Simulation summary

At the r2SCAN+U level, Cu5FeO4 (P-1) shows a largest local moment of 3.63 Bohr magnetons, a saturation magnetization of 0.00 T and a magnetic energy difference ΔE = E_other − E_FM (lowest-energy other order) of -286 meV per magnetic atom.
At the r²SCAN level, strontium nickel oxide (Sr₆Ni₃O₁₀) (Immm, orthorhombic) (remark: the magnetic order is undecided) shows a largest local moment of 0.91 Bohr magnetons, a saturation magnetization of 0.09 T, a modulus of the electron spin polarization P(E_F) of 40 % and a magnetic energy difference ΔE = E_other − E_FM (lowest-energy other order) of 0.0 meV per magnetic atom.
At the r²SCAN level, Ir₃Cu₅ intermetallic (P6₃/mmc, hexagonal) shows a largest local moment of 0.35 Bohr magnetons, a saturation magnetization of 0.00 T, a modulus of the electron spin polarization P(E_F) of 0.00 % and a magnetic energy difference ΔE = E_other − E_FM (lowest-energy other order) of -7 meV per magnetic atom.
According to r²SCAN, Mn₅PdPt₄ intermetallic (C2/m, monoclinic) has a largest local moment of 4.06 Bohr magnetons, a saturation magnetization of 0.00 T, a modulus of the electron spin polarization P(E_F) of 0.00 % and a magnetic energy difference ΔE = E_other − E_FM (lowest-energy other order) of -177 meV per magnetic atom.
At the r2SCAN+rVV10 level, yttrium silver tantalum telluride (YAgTa₂Te₆) (P6₃/mcm, hexagonal) (remark: the magnetic order is undecided) shows a largest local moment of 0.69 Bohr magnetons, a saturation magnetization of 0.00 T, a modulus of the electron spin polarization P(E_F) of 0.00 % and a magnetic energy difference ΔE = E_other − E_FM (lowest-energy other order) of -1 meV per magnetic atom.
At the r2SCAN+rVV10 level, As₂Cu₄P₂Ti (I4/mmm, tetragonal) (remark: the magnetic order is undecided) shows a largest local moment of 0.32 Bohr magnetons, a saturation magnetization of 0.00 T, a modulus of the electron spin polarization P(E_F) of 0.00 % and a magnetic energy difference ΔE = E_other − E_FM (lowest-energy other order) of -3 meV per magnetic atom.
According to r²SCAN, Pt₂MnAl intermetallic (I4/mmm, tetragonal) (remark: the magnetic order is undecided) has a largest local moment of 4.02 Bohr magnetons, a saturation magnetization of 0.00 T, a modulus of the electron spin polarization P(E_F) of 0.00 % and a magnetic energy difference ΔE = E_other − E_FM (lowest-energy other order) of -2 meV per magnetic atom.
According to HSE, LiMn3AlO8 (R-3m) has a largest local moment of 2.65 Bohr magnetons, a saturation magnetization of 0.00 T and a magnetic energy difference ΔE = E_other − E_FM (lowest-energy other order) of -1 meV per magnetic atom.
According to r2SCAN+rVV10, Co3Sn3As4 (P21/c) (remark: the magnetic order is undecided) has a largest local moment of 0.21 Bohr magnetons, a saturation magnetization of 0.01 T, a modulus of the electron spin polarization P(E_F) of 15 % and a magnetic energy difference ΔE = E_other − E_FM (lowest-energy other order) of 0.0 meV per magnetic atom.
At the r²SCAN level, YZrFe₂Ir₂ intermetallic (Imm2, orthorhombic) shows a largest local moment of 2.83 Bohr magnetons, a saturation magnetization of 0.58 T, a modulus of the electron spin polarization P(E_F) of 25 % and a magnetic energy difference ΔE = E_other − E_FM (lowest-energy other order) of 9.7 meV per magnetic atom.
At the r2SCAN+rVV10 level, BaCrAs (P4/nmm) shows a largest local moment of 3.71 Bohr magnetons, a saturation magnetization of 0.00 T, a modulus of the electron spin polarization P(E_F) of 0.00 % and a magnetic energy difference ΔE = E_other − E_FM (lowest-energy other order) of -363 meV per magnetic atom.
At the r²SCAN level, chromium gallium germanide (CrGa₄Ge) (C2/m, monoclinic) shows a largest local moment of 1.35 Bohr magnetons and a magnetic energy difference ΔE = E_other − E_FM (lowest-energy other order) of -16 meV per magnetic atom.
At the HSE level, Mn2TiO6 (P42/mnm) shows a largest local moment of 2.54 Bohr magnetons, a saturation magnetization of 0.00 T and a magnetic energy difference ΔE = E_other − E_FM (lowest-energy other order) of -17 meV per magnetic atom.
According to HSE, beryllium manganese oxide (Be₇Mn₂O₁₁) (P2₁, monoclinic) has a largest local moment of 2.52 Bohr magnetons, a saturation magnetization of 0.00 T and a magnetic energy difference ΔE = E_other − E_FM (lowest-energy other order) of -4 meV per magnetic atom.
At the r2SCAN+U level, C₂MnO₆Sr (P2₁/c, monoclinic) shows a largest local moment of 4.23 Bohr magnetons, a saturation magnetization of 0.00 T and a magnetic energy difference ΔE = E_other − E_FM (lowest-energy other order) of -4 meV per magnetic atom.
At the r2SCAN+U level, weberite-type Ag₂CrF₇Ni (remark: the magnetic order is undecided) shows a largest local moment of 2.39 Bohr magnetons, a saturation magnetization of 0.08 T and a magnetic energy difference ΔE = E_other − E_FM (lowest-energy other order) of -3 meV per magnetic atom.
According to r²SCAN, copper zirconium oxide (Cu₃ZrO₄) (P1, triclinic) has a largest local moment of 0.59 Bohr magnetons, a saturation magnetization of 0.03 T, a modulus of the electron spin polarization P(E_F) of 95 % and a magnetic energy difference ΔE = E_other − E_FM (lowest-energy other order) of -33 meV per magnetic atom.
According to r2SCAN+U, gallium molybdenum oxide (Ga₃MoO₆) (Cm, monoclinic) has a largest local moment of 1.71 Bohr magnetons, a saturation magnetization of 0.00 T and a magnetic energy difference ΔE = E_other − E_FM (lowest-energy other order) of -102 meV per magnetic atom.
According to r2SCAN+U, GeNiO₆W (P-42₁m, tetragonal) (remark: the magnetic order is undecided) has a largest local moment of 1.66 Bohr magnetons, a saturation magnetization of 0.25 T and a magnetic energy difference ΔE = E_other − E_FM (lowest-energy other order) of 0.0 meV per magnetic atom.
According to r²SCAN, strontium cobalt iron nitride (Sr₄CoFeN₄) (P4/mmm, tetragonal) has a largest local moment of 2.04 Bohr magnetons, a saturation magnetization of 0.00 T, a modulus of the electron spin polarization P(E_F) of 0.00 % and a magnetic energy difference ΔE = E_other − E_FM (lowest-energy other order) of -14 meV per magnetic atom.
According to r2SCAN+rVV10, molybdenum technetium bromide (MoTcBr₇) (C2/m, monoclinic) has a largest local moment of 2.10 Bohr magnetons, a saturation magnetization of 0.00 T and a magnetic energy difference ΔE = E_other − E_FM (lowest-energy other order) of -26 meV per magnetic atom.
According to HSE06+D3, palladium chromium selenide (PdCrSe₃) (P2/m, monoclinic) (remark: the magnetic order is undecided) has a largest local moment of 3.00 Bohr magnetons, a saturation magnetization of 0.36 T and a magnetic energy difference ΔE = E_other − E_FM (lowest-energy other order) of 10 meV per magnetic atom.
At the HSE level, beryllium manganese oxide (BeMnO₂) (Pna2₁, orthorhombic) shows a largest local moment of 4.00 Bohr magnetons, a saturation magnetization of 0.00 T and a magnetic energy difference ΔE = E_other − E_FM (lowest-energy other order) of -169 meV per magnetic atom.
At the r²SCAN level, indium chromium fluoride (InCrF₆) (R-3, rhombohedral) (remark: the magnetic order is undecided) shows a largest local moment of 2.40 Bohr magnetons, a saturation magnetization of 0.34 T and a magnetic energy difference ΔE = E_other − E_FM (lowest-energy other order) of 1 meV per magnetic atom.
According to r²SCAN, ZrMnFe intermetallic (P3m1, trigonal) has a largest local moment of 3.03 Bohr magnetons, a saturation magnetization of 0.00 T, a modulus of the electron spin polarization P(E_F) of 0.00 % and a magnetic energy difference ΔE = E_other − E_FM (lowest-energy other order) of -8 meV per magnetic atom.
At the r2SCAN+rVV10 level, B₇Cl₆CoMnMo₄N₇NiS₈ (P3, trigonal) shows a largest local moment of 4.48 Bohr magnetons, a saturation magnetization of 0.00 T and a magnetic energy difference ΔE = E_other − E_FM (lowest-energy other order) of -2 meV per magnetic atom.
At the r²SCAN level, calcium manganese aluminum silicide (CaMn₄Al₆Si₂) (Immm, orthorhombic) shows a largest local moment of 2.72 Bohr magnetons, a saturation magnetization of 0.00 T, a modulus of the electron spin polarization P(E_F) of 0.00 % and a magnetic energy difference ΔE = E_other − E_FM (lowest-energy other order) of -6 meV per magnetic atom.
At the r²SCAN level, nickel palladium boride (Ni₂Pd₆B) (Pmmm, orthorhombic) (remark: the magnetic order is undecided) shows a largest local moment of 1.08 Bohr magnetons, a saturation magnetization of 0.00 T, a modulus of the electron spin polarization P(E_F) of 0.00 % and a magnetic energy difference ΔE = E_other − E_FM (lowest-energy other order) of -2 meV per magnetic atom.
At the r²SCAN level, europium platinum titanium telluride (EuPtTiTe₅) (P2₁/m, monoclinic) (remark: the magnetic order is undecided) shows a largest local moment of 6.81 Bohr magnetons, a saturation magnetization of 0.34 T, a modulus of the electron spin polarization P(E_F) of 70 % and a magnetic energy difference ΔE = E_other − E_FM (lowest-energy other order) of 0.0 meV per magnetic atom.
According to r2SCAN+U, nickel iron gallium oxide (Ni₂Fe₃GaO₈) (R3m, rhombohedral) has a largest local moment of 3.98 Bohr magnetons, a saturation magnetization of 1.18 T and a magnetic energy difference ΔE = E_other − E_FM (lowest-energy other order) of -35 meV per magnetic atom.
At the r²SCAN level, cementite-type tricobalt carbide shows a largest local moment of 1.38 Bohr magnetons, a saturation magnetization of 1.27 T, a modulus of the electron spin polarization P(E_F) of 60 % and a magnetic energy difference ΔE = E_other − E_FM (lowest-energy other order) of 43 meV per magnetic atom.
At the r²SCAN level, strontium cobalt phosphide (Sr₅CoP₄) (P2₁, monoclinic) shows a largest local moment of 2.15 Bohr magnetons, a saturation magnetization of 0.00 T and a magnetic energy difference ΔE = E_other − E_FM (lowest-energy other order) of -25 meV per magnetic atom.